[LAK on r²SCAN geometries] a-InGaZnO4 cooled at a rate of 3 × 10¹² K/s, O atom (bonded to 3 Ga and 1 Zn; 3.21 Å from the defect) at an O vacancy (charge 0; the missing O was bonded to 1 Ga and 3 Zn; nearest metals Ga at 1.6 Å, Zn at 1.8 Å, Zn at 1.8 Å, Zn at 3.1 Å and Ga at 3.4 Å) (remark: such values missed their lab check; a learned potential made the glass): C_Q (e²qQ/h) of ¹⁷O = -3.65 MHz
[HSE06 on r²SCAN geometries] amorphous In-Zn oxide (In:Zn = 5:1), O atom (bonded to 4 In; 3.89 Å from the defect) at interstitial H (charge -1; as a hydroxyl; nearest metals In at 2.7 Å, In at 2.8 Å, In at 2.8 Å, In at 2.8 Å and In at 2.9 Å) (remark: such values missed their lab check; a learned potential made the glass; metals trap two of the electrons, and in HSE06 such forms are almost never as stable as charge +1; includes a lasting rearrangement of the glass; the sign means little, as η is near 1): C_Q (e²qQ/h) of ¹⁷O = -1.90 MHz
[LAK on r²SCAN geometries] amorphous phase of In-Ga-Zn-O with 3:1:2 cation stoichiometry, O atom (bonded to 2 In and 1 Zn; to 2 In and 2 Zn without the defect; 2.21 Å from the defect) at interstitial H (charge +1; as a hydroxyl; nearest metals Zn at 2.3 Å, Zn at 2.5 Å, Zn at 2.5 Å, In at 2.6 Å and In at 2.7 Å) (remark: such values missed their lab check; a learned potential made the glass): C_Q (e²qQ/h) of ¹⁷O = 3.87 MHz
[r²SCAN] amorphous phase of In-Ga-Zn-O with 2:3:1 cation stoichiometry, O atom (bonded to 2 In and 1 Ga; 2.24 Å from the defect) at an O vacancy holding two H (charge 0; as two H on metals; the missing O was bonded to 2 In, 1 Ga and 1 Zn; nearest metals In at 1.8 Å, Ga at 2.1 Å, Zn at 2.4 Å, In at 2.4 Å and In at 3.4 Å) (remark: such values missed their lab check; a learned potential made the glass): C_Q (e²qQ/h) of ¹⁷O = 5.03 MHz, η_Q = 0.54